DFT results

At the PBEsol level, Si: the Si(001) surface with 1 B, 2 Cl and 2 H added, structure 67096c shows an E − E_initial of 0.52 eV.